Simulation summary

r²SCAN predicts that C2CoNp [Amm2, #38] has a density of 10.72 g/cm³, an energy above competing phases of -33 meV/atom, a cohesive energy of 6.30 eV/atom and a states at Fermi level of 0.40 per eV per atom.
r²SCAN+rVV10 gives AlHSe [P21/m, #11] an energy above competing phases of 0 meV/atom.
r²SCAN predicts that Ni5PSi2Sr [Cmcm, #63] has a volume of 13.8 Å³ per atom.
r²SCAN predicts that Sc2InGa [Pmmm] has a largest atomic moment of 0.31 μB, a magnetisation of 0.00 T, a size of the spin polarisation at Fermi level of 0.0 % and a lead of parallel spins over the best other order of -6 meV per magnetic atom.